Calculated properties

O⁻ production by DEA to gas-phase SbOF2 with SbF2 as the neutral fragment by PBE0-D3(BJ)//ωB97X-D3(BJ) (remark: not checked against measurements) -> thermodynamic energy threshold E_thr at 0 K 1.78 eV
non-crystalline Ti54C36N10, melt-quenched by PBEsol (remark: some light atoms bonded to each other; a learned potential made the glass) -> g(EF) 0.49 states/(eV atom)
rocksalt-structured AlN with substitutional Er at a cation fraction of 33.3%, stress-free, one quasi-random Al32Er16N48 cell by HSE06 on r2SCAN+rVV10 geometries (remark: not checked against measurements; 4f levels left out) -> E_VBM − E_VBM(wurtzite), aligned at the anions 0.79 eV, ΔEc relative to wurtzite (anion-aligned) -0.42 eV
reaction CuCl* + Al* → AlCl* + Cu* on Al-terminated θ-CuAl2(001) by RPBE//rev-vdW-DF2 (remark: this method puts whole depositions too far uphill; the surface itself rearranges) -> surface reaction energy ΔE, each adsorbate in its own cell 0.39 eV